Crystal	Case	Theory	Remark	Result
clean copper (100) surface	ordered monolayer of the phosphonic acid C8H19O3P (R-PO(OH)2 → RPO3* + H2, R = octyl), molecular coverage 4.51 nm⁻², 2 per periodic cell	r²SCAN+rVV10 on rev-vdW-DF2 geometries	this kind of calculation missed its lab check; such changes were mostly too negative	overlayer-induced change in work function ΔW 0.06 eV
clean molybdenum (110) surface	ordered monolayer of the thiol C18H38S (R-SH → RS* + ½ H2, R = octadecyl), molecular coverage 4.09 nm⁻², 2 per periodic cell	BEEF-vdW on rev-vdW-DF2 geometries	this kind of calculation missed its lab check; such changes were mostly too negative	overlayer-induced change in work function ΔW -1.81 eV
Al<sub>2</sub>O<sub>3</sub>(0001) (α phase, clean surface)	ordered monolayer of the thiol C11H22S (R-SH → RS* + H*, R = undec-10-enyl, H* on a surface anion), molecular coverage 5.11 nm⁻², 1 per periodic cell	r²SCAN+rVV10 on rev-vdW-DF2 geometries	this kind of calculation missed its lab check; such changes were mostly too negative	work function shift ΔΦ on coating (vacuum-level step, excluding band bending) 0.99 eV